Simulation summary

## dissociation of adsorbed SiH3CH3 into adsorbed SiH2CH3 and H on the Cl-covered, Si-terminated CoSi2(111) surface (9.9 Cl nm⁻²), lateral cell area: 1.12 nm²
harmonic transition-state theory on RPBE//rev-vdW-DF2 results
remark: the layer has a lower arrangement that the search missed; the surface itself rearranges; the layer rearranges into a higher form than its reference, and a lower one may exist; may include a further rebuilding of the surface
log10 of the reactive sticking probability at 300 °C, assuming no blocking by the layer: -34.2